DFT results

Formula	Symmetry	System	Theory	Remark	Result
monoclinic HfZrS₄	P2₁/m	point defect In(Zr), 1 of 4 replaced	PBE	doubtful: the moment doesn't fit the electron count, so bands are partly filled on this k-mesh	net spin magnetic moment per cell 0.581 Bohr magnetons; maximum site-projected spin moment 0.116 Bohr magnetons
monoclinic ZrTiAs₂Br₂	P2/m	-	optB86b-vdW	-	density of states within about 0.2 eV of the Fermi energy 0.423 states/eV per atom
tetragonal CsO2	I4/mmm	(001) surface, 7.1 Å film	PBE	-	vacuum work function 3.64 eV
hexagonal Na₃Bi(0001)	P6₃/mmc	t_film = 19.3 Å	MS2	-	ionization potential 2.82 eV